At the RPBE ΔSCF on r²SCAN+rVV10 geometries level, a surface Co atom (bonded to 7 Si, and to Ta of the adsorbate; 0.4 Å below the adsorbate-free surface's top heavy atom) beside intact adsorbed TaF5 on bare CoSi2(111), ending in a Si-Co-Si trilayer (coverage 0.91 per nm²) (remark: its lab check passed, but had no case like this; partly dissociated, with a bond stretched by over 18%; its calibration, in a metal, may not carry over) shows a Co 2p3/2 binding energy (referenced to the Fermi level, calibrated to one measured line) of 778.95 eV.
According to r²SCAN ΔSCF on r²SCAN+rVV10 geometries, a surface Co atom (bonded to H and 9 Co; level with the adsorbate-free surface's top heavy atom; one of 3 alike) beside reacted HI (split into I (on Co) and H (on Co)) on clean Co(0001) surface (coverage 1.19 per nm²) (remark: its lab check passed, but had no case like this; its calibration, in a metal, may not carry over; other products may be lower; about the mean of a spin-split line) has a Co 2p3/2 binding energy (referenced to the Fermi level, calibrated to one measured line) of 778.35 eV.